Computed values

Task: estimate the HSE06@PBE result for orthorhombic GeSe2 (100) (Fdd2, no. 43) (6.9 Å film).
Answer: E_vac − E_VBM 5.76 eV

Task: estimate the HSE06@PBE result for Ga-site In (InGa) (site 2 of 3) in monoclinic GaAlSb2 (Pm, no. 6) (1 in 6).
Answer: computed max. energy gap near EF 1.003 eV and computed ε(lowest unoccupied) − ε(highest occupied) 1.003 eV

Q: What does r2SCAN+rVV10 give for a freestanding sheet of rhombohedral MnPSe3 (R-3, no. 148) (2 layers) (remark: not the ground state)?
A: The conduction band minimum below the vacuum level is 5.01 eV.

Q: What does PBE+D3 give for In-site Zn (ZnIn) in hexagonal CuInS2 (P6_3/mmc, no. 194) (1 in 8) (remark: doubtful: it includes the strain energy of another functional's geometry)?
A: The substitution energy E_sub is 0.82 eV.

Task: estimate the PBE result for S-site Cl (ClS) (next to 2 Hf and 1 Zr) in a sheet of HfZrS2Te2 (1 in 12).
Answer: a-axis lattice constant 3.821 Å, cell length b 6.602 Å, thickness excluding van der Waals radii 3.294 Å, doped-site bond distance d_avg, averaged over the 3 nearest neighbours 2.743 Å and relative change in area per atom 1.098 %

Q: What does LDA+SOC give for P substituting for Se in HfSe2 (P-3m1) (under -3% of biaxial strain in the (0001) plane, 25% P)?
A: The computed ε(lowest unoccupied) − ε(highest occupied) is 0.000 eV.

Q: What does vdW-DF-C09 give for Fe-site Cu (CuFe) in hexagonal BaFe2Al9 (P6/mmm, no. 191) (25% Cu)?
A: The density of electronic states g(E) within roughly 0.4 eV on either side of the Fermi level is 0.321 states/eV per atom.

Q: What does MACE-MPA-0 (machine-learned potential) give for La2AgCuSi2 (P-6m2)?
A: The Hill shear modulus is 31.86 GPa, the Young's modulus (Voigt–Reuss–Hill average) is 81.07 GPa, the elastic constant C11 is 123.5 GPa, the elastic constant C12 is 43.16 GPa, the elastic constant C13 is 37.58 GPa and the elastic constant C33 is 71.53 GPa.

Task: estimate the MACE-MPA-0 (machine-learned potential) result for a neutral Zn vacancy (site 3 of 4) in 8H-ZnS (P63mc) (48-atom cell, Zn-rich).
Answer: energy of formation 3.89 eV

Task: estimate the rVV10 result for Si-site As (As_Si) (next to 2 Ge, 3 Si, 2 V and 3 W) in monoclinic VW2Ge3Si3 (Cm, no. 8) (1 in 9).
Answer: density of electronic states g(E) within roughly 0.4 eV on either side of the Fermi level 0.290 states/eV per atom

Task: estimate the r2SCAN+D3(BJ) result for I substituting for Te (site 2 of 6) in InSb3Te6 (R3m) (1 in 24) (remark: doubtful).
Answer: density of electronic states g(E) within roughly 0.4 eV on either side of the Fermi level 0.175 states/eV per atom

Q: What does LDA give for 2H delafossite CuGaO2 (10-10) (7.6 Å film)?
A: The E_vac − E_VBM is 5.29 eV.

Q: What does PBEsol give for fluorite-type CoSi2 (110) (5.6 Å film)?
A: The γ_surf is 1.96 J/m2.

Task: estimate the r2SCAN+rVV10 result for Sb-site Si (SiSb) (site 1 of 2) in monoclinic Ge3Sb2Se6 (Cm, no. 8) (1 in 6).
Answer: substitution energy E_sub 0.10 eV

Q: What does TPSS give for Pb2SnS3 (P21/m) (remark: doubtful: it includes the strain energy of another functional's geometry)?
A: The formation energy is -0.54 eV atom⁻¹.

Task: estimate the PBE0@PBE result for a freestanding sheet of monoclinic BiSbTe3 (P2/m, no. 10) (1 layer).
Answer: computed band gap 1.79 eV

Q: What does HSE06 give for orthorhombic TaNbBi2 (010) (Imm2, no. 44) (7.8 Å film) (remark: doubtful: the step to a band edge, which was taken from another method's bands, may not hold here)?
A: The work function is 4.05 eV.

Q: What does rev-vdW-DF2 give for a neutral Ge vacancy (site 2 of 2) in ScGe2SbTe5 (P3m1) (36-atom cell, from the pure elements)?
A: The energy of formation is 0.38 eV.

Task: estimate the HSE06@PBE result for trigonal MgCdSSe (11-20) (P3m1, no. 156) (6.3 Å film).
Answer: computed band gap 3.31 eV

Q: What does PBEsol give for a substitutional Ag atom (AgMg) in hcp Mg (2.78% Ag)?
A: The density of electronic states g(E) within roughly 0.4 eV on either side of the Fermi level is 0.388 states/eV per atom.

Q: What does PBE+D3(BJ) give for Hf-site Ge (GeHf) (next to 6 S) in trigonal HfSSe (P-3m1, no. 164) (1 in 8)?
A: The net magnetic moment of the simulation cell (spin only) is 0.080 Bohr magnetons and the max. atomic spin moment ms is 0.012 Bohr magnetons.

Q: What does MACE-MPA-0 (machine-learned potential) give for N substituting for O (2-fold site) in PbSrNb2O6 (Cmmm) (1 in 18)?
A: The substitution energy E_sub is 2.45 eV.

Task: estimate the PBE result for monoclinic W2Mo3 (100) (C2/m, no. 12) (6.5 Å film).
Answer: density of electronic states g(E) within roughly 0.2 eV on either side of the Fermi level 1.093 states/eV per atom

Task: estimate the PBE result for N-site C (CN) (site 1 of 2) in beta-Si3N4 (P6_3/m, no. 176) (1 in 24) (remark: doubtful: it includes the strain energy of another functional's geometry).
Answer: substitution energy E_sub 3.21 eV

Task: estimate the PBEsol result for Cs2AgInBrCl5 (I4mm) (remark: doubtful).
Answer: relative permittivity εr (electronic contribution, averaged over directions) 4.174

Q: What does r2SCAN+D3(BJ)-ATM give for orthorhombic Sn2GeSiO8 (Imm2, no. 44)?
A: The V/N is 10.3 Å^3/atom.

Task: estimate the revPBE result for trigonal GaAl2P3 (11-20) (P3m1, no. 156) (9.7 Å film).
Answer: conduction band minimum below the vacuum level 4.42 eV

Task: estimate the PBE+rVV10L result for a freestanding sheet of monoclinic Hf2SSe2Te (Pm, no. 6) (1 layer) (remark: doubtful).
Answer: density of electronic states g(E) within roughly 0.2 eV on either side of the Fermi level 0.102 states/eV per atom

Task: estimate the PBE+D3(BJ) result for monoclinic Nb2W2S5Te3 (Pm, no. 6) (remark: doubtful: the average over energy may be far from the value at the Fermi level itself, and can even change the other way).
Answer: density of electronic states g(E) within roughly 0.4 eV on either side of the Fermi level 0.372 states/eV per atom

Experimentally, SnO2 (P42/mnm) has an ionisation energy of 7.9 eV (valence band maximum relative to vacuum).
Q: What does r2SCAN give for the (100) surface of α-PbO2-type SnO2 (Pbcn) (9.6 Å film)?
A: The E_vac − E_VBM is 8.28 eV.

Task: estimate the PBE result for a neutral Si-on-Nb antisite defect (SiNb) in trigonal NbSi2C3 (P3m1, no. 156) (24-atom cell, from the pure elements).
Answer: energy of formation -0.32 eV

Q: What does MACE-MPA-0+D3(BJ) (machine-learned potential) give for monoclinic Zr2SSe3 (Cm, no. 8)?
A: The formation energy is -1.43 eV atom⁻¹.